DFT results

## tetragonal PbTiO3(001) film (space group P4mm) between two short-circuited SrO-terminated SrRuO3(001) electrodes, 17 cation planes thick, ending in TiO2, cubic perovskite SrRuO3 strained to fit the film, abrupt single-domain model, with Hf in place of all the outermost cations at its top interface, polarized toward the top interface, at the interface that the polarization points toward
r2SCAN+rVV10 results
remark: not checked against measurements
areal density of contacts from the film's Hf to the electrode's O: 6.6 per nm²
shortest length of contacts from the film's Hf to the electrode's O: 1.99 Å
mean length of contacts from the film's Hf to the electrode's O: 1.99 Å
areal density of contacts from the film's Hf to the electrode's Sr: 26.6 per nm²
shortest length of contacts from the film's Hf to the electrode's Sr: 3.64 Å
mean length of contacts from the film's Hf to the electrode's Sr: 3.64 Å